Within DFT (LDA), CH<sub>4</sub>N<sub>2</sub>Se (P-42<sub>1</sub>m) ((001) biaxial strain, ε = +2%) is found to have a harmonic mean of the directional hole effective masses of 2.269 m_e.